compound  space group  functional  result
Pb2FeBiO6  Fm-3m, no. 225  PBEsol  calculated electronic band gap 0.00 eV
LaRuSi2  Cmcm, no. 63  r²SCAN  formation energy from the elements -0.88 eV atom⁻¹